Measurements on Ir (fcc (A1), Fm-3m) find a work function of 5.4 eV.
Task: estimate the r²SCAN+rVV10 on rescaled PBEsol geometries result for the (335) surface of iridium in Fm-3m (miscut from (111), without reconstruction) (remark: not checked against measurements).
Answer: work function 5.4 eV

Task: estimate the HSE06 hybrid DFT result for a pair made of a vacancy on the B sublattice and H in an interstitial position in c-boron nitride (ground-state configuration in each charge state) (remark: not checked against measurements).
Answer: transition level above the valence band top at a hydrostatic volume change of -1.5% (0/-1) 1.889 eV, transition level above the valence band top at a hydrostatic volume change of +1.5% (0/-1) 1.880 eV, transition level above the valence band top at +2% biaxial strain in the (001) plane in the most favourable orientation (0/-1) 1.632 eV, transition level above the valence band top at -1% strain under uniaxial stress along [110] in the most favourable orientation (0/-1) 1.826 eV and transition level above the valence band top at +1% strain under uniaxial stress along [110] in the most favourable orientation (0/-1) 1.810 eV

Task: estimate the B3LYP-D4/C-PCM with 12 explicit outer waters result for the [Hf(HPO4)(OH)4(H2O)]²⁻ anion in water (octahedral, singlet, ligand bound by 1 phosphoryl O, protonated at phosphoryl O; ligand, in any protonation state: phosphate).
Answer: mean bond length from Hf to the ligand's phosphoryl O 2.119 Å, mean bond length from Hf to hydroxide 2.076 Å, mean bond length from Hf to water 2.351 Å, number of hydrogen bonds donated to the outer waters 5 and number of hydrogen bonds accepted from the outer waters 10

Q: What does DFT-LDA give for Pca2₁ HfO2 with Gd on 6.25% and Nb on 6.25% of the cation sites (fully relaxed Hf28Gd2Nb2O64 supercell, one special quasi-random structure) (remark: not checked against measurements)?
A: The Hill bulk modulus is 230 GPa and the Hill shear modulus is 114 GPa.

Task: estimate the scalar-relativistic PBE0 result for a two-atom system of uncharged Cu and Y in free space (pair energy minus the sum of the isolated-atom energies, lowest state found) (remark: not checked against measurements).
Answer: interaction energy (0.6 Å apart) 1010.8 eV, interaction energy (0.7 Å apart) 550.7 eV, interaction energy (0.8 Å apart) 311.1 eV, interaction energy (0.9 Å apart) 184.6 eV, interaction energy (1 Å apart) 113.6 eV and interaction energy (1.1 Å apart) 71.21 eV

Q: What does DD-PBE0 on HSE06 geometries give for a pair made of a substitutional N impurity at the C site and O in an interstitial position in 4H-silicon carbide in P63mc (4H polytype, charge 0, spin 1/2, on the quasi-cubic site of C, about Cs symmetry, nucleus: N with 4 Si at 1.81 to 1.95 Å, part of the defect, 1.95 Å from the atom with the most spin) (remark: this charge is never the stable one)?
A: The isotropic ¹⁴N hyperfine coupling a is 52.4 MHz, the axial ¹⁴N hyperfine coupling b (A∥ = a + 2b) is 1.53 MHz, the quadrupole coupling eQVzz/h of ¹⁴N is -1.58 MHz and the net spin on the atom (in its Voronoi cell) is 0.058 electrons.

Q: What does r²SCAN on PBEsol geometries give for randomly distributed Ir vacancies in iridium monosilicide in Pnma (defect-to-lattice-site ratio 3.0:100, corresponding to 6% of the iridium positions)?
A: The rough share of the projected density of states at the Fermi level (on Si) is 10 % and the rough share of the projected density of states at the Fermi level (on Ir) is 90 %.

Task: estimate the B2GP-PLYP-D3(BJ)//ωB97X-D3(BJ) result for the gas-phase dissociative electron attachment e⁻ + Fe(CO)3(NMe3) → Fe(CO)3⁻ + NMe3 (remark: not checked against measurements; spin-contaminated; a ground state's spin is unsure).
Answer: thermochemical threshold energy at 0 K -0.44 eV

Task: estimate the PBEsol ΔSCF on r²SCAN geometries result for a substitutional Ta impurity at the Sn site in rutile tin dioxide in P42/mnm (charge +1, atom: Sn with 6 O at 2.04 to 2.12 Å, 3.2 Å from the defect) (remark: such values missed their lab check, which had only other elements).
Answer: core-level Sn 3d binding-energy shift (relative to the perfect crystal) 0.49 eV

Q: What does ωB97X-D3(BJ) give for gaseous BiCl3⁻ (doublet, anion of: bismuth trichloride)?
A: The harmonic wavenumber (mode 1 of 6 in ascending order) is 27 cm-1, the harmonic wavenumber (mode 2 of 6 in ascending order) is 45 cm-1, the harmonic wavenumber (mode 3 of 6 in ascending order) is 83 cm-1, the harmonic wavenumber (mode 4 of 6 in ascending order) is 208 cm-1, the harmonic wavenumber (mode 5 of 6 in ascending order) is 245 cm-1 and the harmonic wavenumber (mode 6 of 6 in ascending order) is 308 cm-1.

Task: estimate the RPBE//rev-vdW-DF2 result for the reaction of adsorbed ScCl3 with adsorbed Al to form adsorbed ScCl2 and adsorbed AlCl on Al/Sc-terminated Al3Sc(111) (remark: this method puts whole depositions too far uphill).
Answer: reaction energy (each species adsorbed separately) 0.44 eV

Task: estimate the r²SCAN+rVV10 result for 12.5% Ce-substituted polar orthorhombic ZrO2 (Pca21) with layer-by-layer dopant filling of adjacent cation planes normal to b (fully relaxed Zr28Ce4O64 supercell, single-domain, x_1 along the long axis and x_3 along P, with P referenced to fluorite) (remark: not checked against measurements).
Answer: elastic constant C11 348 GPa, elastic constant C22 380 GPa, elastic constant C33 370 GPa, elastic constant C23 133 GPa, elastic constant C13 117 GPa and elastic constant C12 141 GPa

Task: estimate the binary-encounter-Bethe (BEB) theory on Hartree-Fock orbitals with an ωB97M-V threshold result for gaseous OsI2 (name: osmium diiodide) (remark: not checked against measurements; its ionization threshold is unsure; Hartree-Fock's electronic state may differ from DFT's).
Answer: total electron-impact ionization cross section at 10 eV 0.111 Å², total electron-impact ionization cross section at 12 eV 1.43 Å², total electron-impact ionization cross section at 15 eV 4.20 Å², total electron-impact ionization cross section at 20 eV 8.04 Å², total electron-impact ionization cross section at 30 eV 12.3 Å² and total electron-impact ionization cross section at 50 eV 14.9 Å²

Task: estimate the r²SCAN+rVV10 result for Mo adatom defect on a suspended 1T-PtS2 monolayer (remark: the same atoms are lower as another defect; not checked against measurements).
Answer: formation energy when neutral (from bcc Mo) 2.84 eV

Q: What does r²SCAN with a full core hole give for the mean spectrum of 8 random O atoms in amorphous indium-zinc oxide (1:1 In:Zn) (pristine structure from quench run 4, 1 eV line broadening, absolute energy scale set by the measured peak of ZnO) (remark: such values missed their lab check; a learned potential made the glass)?
A: The onset of the O K-edge absorption (where the cross-section reaches 0.25 Mb) is 531.61 eV, the centroid of the O K-edge absorption (over 528 to 548 eV) is 538.26 eV, the peak energy of the O K-edge absorption (1st of 2 peaks) is 534.0 eV and the peak energy of the O K-edge absorption (2nd of 2 peaks) is 536.8 eV.

Q: What does RPBE give for a substitutional Li impurity at the Cu site in theta-copper dialuminide in I4/mcm (remark: not checked against measurements)?
A: The lowest principal value of the elastic dipole (positive if it expands the crystal) is 0.4 eV, the middle principal value of the elastic dipole (positive if it expands the crystal) is 1.4 eV and the highest principal value of the elastic dipole (positive if it expands the crystal) is 1.4 eV.

Q: What does HSE06 on r²SCAN+rVV10 geometries give for Sc-doped layered hexagonal AlN (16.7% of cation sites, layers held flat) (lattice-matched in plane to wurtzite (0001), biaxially strained by +3%, one SQS supercell (Al40Sc8N48)) (remark: not checked against measurements)?
A: The highest filled level relative to the wurtzite film's (aligned at the anions) is 1.02 eV and the lowest empty level relative to the wurtzite film's (aligned at the anions) is -0.26 eV.

Task: estimate the r²SCAN+rVV10 with PBEsol's Born charges and ε∞ result for rutile TiO2 with 1 In for Ti and 1 Sb for Ti in 8 formula units (lowest arrangement found, stress-free, space group Cm, the ideal rutile cell's axes a ≤ b, single domain at 0 K and fixed strain) (remark: this method missed its lab check; the cell is polar, so this may be a frozen ferroelectric's response; undoped rutile TiO2 comes out much too soft).
Answer: permittivity between fields of ±1 MV/cm (along c) 143, polarization induced by 1 MV/cm (along c, in the stiffer sense) 10.14 μC/cm², energy density stored at 1 MV/cm (along c, in the stiffer sense) 4.60 J/cm³, polarization induced by 1 MV/cm (along c, in the softer sense) 14.93 μC/cm² and energy density stored at 1 MV/cm (along c, in the softer sense) 7.40 J/cm³

Q: What does HSE06 on r²SCAN geometries give for an O vacancy (charge +1; the missing O was bonded to 3 Ga; nearest metals Ga at 1.7 Å, Ga at 1.9 Å, Ga at 2.2 Å, Ga at 3.4 Å and Ga at 3.5 Å) in In-Ga-Zn oxide (amorphous, 1:3:2 metal atomic ratio) (remark: not checked against measurements; a learned potential made the glass; this form is never the stable one in HSE06)?
A: The standard deviation of the whole ESR pattern from In, Ga and H hyperfine splittings is 60.2 mT, the standard deviation of the whole ESR pattern from In, Ga and H hyperfine splittings (without the nucleus that adds most) is 15.6 mT and the participation ratio of the spin (as a share of a cell of about 170 atoms) is 0.039.

Task: estimate the ωB97M-V//ωB97X-D3(BJ) result for the gas-phase dissociation tBu-dad⁺ → (CH3)3CNCH⁺ + (CH3)3CNCH (parent molecule: 1,4-di-tert-butyl-1,4-diazabutadiene) (remark: not checked against measurements; the ion is at best metastable).
Answer: dissociation energy at 0 K 1.34 eV

Q: What does transition-state theory on optB88-vdW//r²SCAN+rVV10 give for the reaction O-[C4H12NSi]* + Ru(EtCp)(dmpd) → O-Ru(EtCp)* + [C4H12NSi]dmpd (Ru(EtCp)(dmpd) = (2,4-dimethylpentadienyl)(ethylcyclopentadienyl)ruthenium) at a full inhibitor layer of bis(dimethylamino)dimethylsilane (bound by SiMe2(NMe2)2 + H* → SiC4H12N* + C2H7N; 2.1 per nm²), less one molecule per cell, on OH-terminated amorphous SiO2 (4.1 OH nm⁻²) (at a gas pressure of 10 Pa, in a 1.45 nm² simulation cell) (remark: not checked against measurements; from a constrained structure, not a true saddle; one patch of a glass that a learned potential made; the reference layer relaxed to a lower form; the slab has a lower form; with estimated vibrations)?
A: The log10 of the rate constant of the reaction from the adsorbed state in s⁻¹ (250 °C) is -21.6.

Task: estimate the a collision-limit estimate on ωB97M(2)//PBE0-D3(BJ) result for the gas-phase reaction Zr(tBu)(OMe)3 → Zr(OMe)3 + tBu (remark: not checked against measurements).
Answer: log10 of an upper bound on the high-pressure rate constant in s⁻¹ (200 °C) -7.3, log10 of an upper bound on the high-pressure rate constant in s⁻¹ (300 °C) -2.4 and log10 of an upper bound on the high-pressure rate constant in s⁻¹ (400 °C) 1.0

Task: estimate the r2SCAN meta-GGA result for Ti-site Ir in amorphous TiSi (avg. over sites) (remark: not checked against measurements; a learned potential made the glass; some hops differ from the host atom's; sites were chosen for an easy hop of the host's atom).
Answer: binding energy to a neighbouring Ti vacancy (positive if they attract) -0.16 eV and activation energy of the vacancy hop relative to Ti's own (barrier difference less binding) 0.02 eV

Q: What does r²SCAN+rVV10 give for the reaction Al-O + H2O → Al-OH + H-O of one molecule with one Al-O bond in amorphous-phase HfAl2O5 (attack at Al with 4 O nearest neighbors, breaking a typical 1.77 Å bond to O, which has 2 Al and 1 Hf neighbors and bond angles of 113° and 142° with that bond) (remark: a learned potential made the glass)?
A: The calculated gap of the cell at Γ (before the molecule comes) is 4.63 eV and the calculated gap of the cell at Γ (with the molecule beside it, before it reacts) is 4.73 eV.

Q: What does rev-vdW-DF2 give for one silver atom incorporated on the tungsten sublattice of tetragonal WSi2 at 3.1 Å below the silicon-terminated (112) face?
A: The height of Ag above the clean surface's top atoms is -3.20 Å, the displacement of Ag from the lattice site is 0.06 Å, the distance from Ag to the nearest Si is 2.60 Å, the Bader charge of Ag is -0.32 e and the largest displacement of a host atom is 0.34 Å.

Task: estimate the transition-state theory on optB88-vdW//r²SCAN+rVV10 result for the reaction MoO2Cl2 → MoO2Cl* + Cl* at a full inhibitor layer of 3-hexyne (bound by hexyne → C6H9* + ½ H2; 3.3 per nm²), less one molecule per cell, on bare Mo(110) (1.54 nm² cell, gas at 10 Pa) (remark: not checked against measurements; an unconfirmed saddle; other bonds change too; the product can fall back, so it assumes a further step that takes 1 s; with estimated vibrations).
Answer: log10 of the net rate per site in s⁻¹, ignoring competing reactions (250 °C) -0.3, log10 of the net rate per site in s⁻¹, ignoring competing reactions (400 °C) -0.2 and log10 of the net rate per site in s⁻¹, ignoring competing reactions (550 °C) -0.2

Task: estimate the DFT (PBEsol) result for a cluster of 5 Al atoms on the bare MgO(100) surface (unreacted with the surface) (remark: the same calculation in r2SCAN+rVV10 missed its lab check).
Answer: energy of the heaped or upright form less the flat-lying form -0.43 eV

Task: estimate the ωB97M-V//ωB97X-D3(BJ) result for anion bond dissociation (WCl⁻ → Cl + W⁻, gas phase) (remark: not checked against measurements; includes a large, rough spin-orbit shift).
Answer: dissociation energy at 0 K 4.91 eV

Task: estimate the PBE0-D3(BJ)/SMD//B3LYP-D4 with no outer waters result for the reaction [VO2(OH)2]⁻ + C2H5NO2 ⇌ [VO2(C2H4NO2)(OH)]⁻ + H2O in aqueous solution (ligand, in any protonation state: glycinate) (remark: not checked against measurements, and ωB97M-V/SMD's mean absolute error on binding constants is 8.1 log units).
Answer: log10 of the equilibrium constant at 25 °C 0.2

Q: What does PBE0-D3(BJ)/SMD//B3LYP-D4 give for the aqueous reaction B(NH2)2(NHB(OH)2) + H3PO4 → B(NH2)3 + P(O)(OH)2(OB(OH)2) (1 mol dm⁻³ in pure water, undissociated forms, no explicit solvent) (remark: checked against only a few measurements)?
A: The Gibbs energy of reaction at 25 °C is -16.7 kJ/mol.

Task: estimate the RPBE//r²SCAN+rVV10 result for the reaction H* + H* → H2(g) (recombinative desorption) at the two atoms of one dimer (Si-H and Si-H) on otherwise clean Si(001)-2×1 (2.36 nm² cell) (remark: not checked against measurements).
Answer: reaction energy (to the separated products) 1.68 eV, reaction energy (to the adsorbed products, before desorption) 1.70 eV and desorption energy of the gaseous product -0.03 eV

Q: What does HSE06 hybrid DFT give for Au on Zr's site in HfZrO4 in P21 (an ordered alloy)?
A: The zero phonon line (hole capture at charge -2) is 2.96 eV, the relaxation energy (hole capture at charge -2) is 1.25 eV, the mean phonon energy (hole capture at charge -2) is 62 meV, the lower bound on the Huang Rhys factor (hole capture at charge -2) is 20.3, the classical barrier to nonradiative capture (hole capture at charge -2) is 0.59 eV and the emission peak if radiative (hole capture at charge -2) is 1.71 eV.